Simulation summary

FeSi2 in P4/mmm, ruthenium replacing silicon, 1/16 substitution | r2SCAN meta-GGA (remark: doubtful: the result may have an error that comes from the set-up or the analysis) | average distance from the dopant site to its 5 nearest neighbors: 2.493 Å